DFT results

compound & space group & case & functional & calculated band gap [eV] \\
\hline
Li₂PbSnS₂Se₂ & P2 & -1.5% equibiaxial strain in (001) & HSE & 2.6 \\